First-principles data

[r²SCAN+D4] Sb2SeSTe [Pm]: orientationally averaged effective hole mass (harmonic average) = 0.308 m_0, enthalpy of mixing ΔH_mix from the R3m end members Sb2Se2Te and Sb2S2Te = 3.740 meV/atom
[DFT-LDA] MoSeTe [Cm], freestanding sheet, 1L: orientationally averaged effective hole mass (harmonic average) = 0.807 m_0
[MS2] SrPbHfTiO6 [I-4] (remark: doubtful): orientationally averaged effective hole mass (harmonic average) = 1.242 m_0
[SCAN] GaAlInScO6 [Cm] (remark: doubtful): orientationally averaged effective hole mass (harmonic average) = 2.977 m_0